Task: estimate the PET-OMAD-S (machine-learned potential) result for NiAsS in P213.
Answer: shear modulus (Hill average) 64.80 GPa, Young's modulus (Hill average) 164.6 GPa, elastic constant C11 224.1 GPa, elastic constant C12 66.92 GPa, elastic constant C44 56.94 GPa and Poisson's ratio (Hill average) 0.270

Task: estimate the PBEsol result for Ge3Si in P3m1 (-1.5% biaxial strain in the (0001) plane).
Answer: shear modulus (Hill average) 54.29 GPa, Young's modulus (Hill average) 133.9 GPa, elastic constant C11 168.9 GPa, elastic constant C12 50.81 GPa, elastic constant C13 31.56 GPa and elastic constant C33 186.5 GPa